Simulation summary

Within r2SCAN+SOC, the Ca2 Pd1 (10-10) surface (P-62m, no. 189) (13.6 Å thick) is found to have a work function of 2.6 eV.
Within BEEF-vdW, the Ni1 Ru4 V3 (100) surface (I4/mmm, no. 139) (10.5 Å thick) is found to have a work function of 4.9 eV.
Within PBEsol, a (001) film of MgScNi (about 8 Å thick (on the ordered crystal's own axes), with Zn for the outermost Mg) is found to have a work function of 3.6 eV.
Within r2SCAN, a (111)-oriented slab of Eu1 Pd3 (~7 Å thick) is found to have a work function of 3.7 eV.
Within r2SCAN, the Co3 Cu1 (110) surface (P4/mmm, no. 123) (7.0 Å thick) is found to have a work function of 4.5 eV.
Within HISS, the Ag1 Co3 Ni2 (11-20) surface (P-6m2, no. 187) (6.4 Å thick) (remark: doubtful: the cells may be in different spin or electronic states, so their differences needn't come from the stated change) is found to have a work function of 4.1 eV.
Within LDA, an O-on-N substitution in a sheet of At1 Hf1 N1 (1 in every 8 substituted) (remark: doubtful) is found to have a work function of 3.6 eV.
A sheet of HfTa2TiSe8 (Cm) (2 layers) was studied in r2SCAN+D3(BJ), where its work function equals 5.1 eV.